{"compound": "HfZrO4", "space_group": "Cmmm, orthorhombic", "system": "C at the Hf position (C(Hf))", "method": "r²SCAN with HSE06 band edges + a polaron self-interaction correction", "remark": "the host's gap may be too narrow; the carriers probably lie mostly on the host's atoms", "ε(0/+) − E_v [eV]": 0.79, "E_c − ε(0/+) [eV]": 4.51}